Simulation summary

near-interface Si dangling bond (back bonds: 2 Si, 1 O) in HfO₂ on Si(001), 0.4 Å into the Si from interface 1, the upper (001) face of Si against HfO2, total charge 0, reaction: Si-H + H′2 → Si-H′ + HH′ | r²SCAN+rVV10 (remark: one path at one site in one model; the products have a lower arrangement; the same calculation in HSE06 missed its lab check) | FS energy vs. lone neutral passivated center and H₂(g): 0.26 eV
near-interface Si dangling bond with three C back-bonds at SiO₂/4H-SiC(112̄0), 0.8 Å into the 4H-SiC from interface 1, total charge 0, reaction: Si-H + H′2 → Si-H′ + HH′ | RPBE (remark: one path at one site in one model; an end point may not be fully relaxed; the path dips below its end; the products have a lower arrangement; the same calculation in HSE06 missed its lab check) | FS energy vs. lone neutral passivated center and H₂(g): 0.48 eV